Q: What does r²SCAN give for Sr2PdZnGa2 in Ibam?
A: The Fermi-level DOS projected onto Sr 4d orbitals (per eV per Sr atom) is 0.64, the Fermi-level DOS projected onto Pd 4d orbitals (per eV per Pd atom) is 0.34, the Fermi-level DOS projected onto Zn 3d orbitals (per eV per Zn atom) is 0.016, the Fermi-level DOS projected onto Ga 4s orbitals (per eV per Ga atom) is 0.031 and the Fermi-level DOS projected onto Ga 4p orbitals (per eV per Ga atom) is 0.83.

Q: What does r2SCAN+rVV10 give for PdLa₇Cl₁₂ in #2?
A: The me* (DOS) is 2.5 m₀, the effective density of states at the conduction band edge at room temperature is 1e+20 cm^-3, the spacing of the two lowest conduction bands in the spin channel of the CBM is 0.00 eV, the separation between the spin-up and spin-down conduction band minima is 0.08 eV, the effective hole mass is 2.2 m₀ and the hole density-of-states effective mass is 2.4 m₀.

Task: estimate the r²SCAN result for PdRh₆V in #123.
Answer: mean atomic volume 14 Å^3/atom

Task: estimate the r²SCAN result for ScRh2Pt in P4/mmm.
Answer: wavelength of the reflectance dip 510 nm and reflectivity at the dip wavelength 46 %